Simulation summary

cubic Ag2SeBr6 (Fm-3m) by PBEsol => minimum optical phonon frequency ω_min at the Γ point (imaginary modes negative) -91.12 cm^-1, ne − no 0.000
BiRuO3 (R3c) by r2SCAN (remark: doubtful: it includes the strain energy of another functional's geometry) => formation energy -1.04 eV/atom
rhombohedral ordered FeGe0.25Si0.75 (R3), (0001) in-plane biaxial strain of +1% by PET-OMat-S (machine-learned potential) => elastic strain energy 2.834 meV atom⁻¹, mean biaxial stress (tension positive) 3.943 GPa
orthorhombic Re3B (Cmcm) by r2SCAN => DOS near EF (about ±0.2 eV) 0.533 states/eV per atom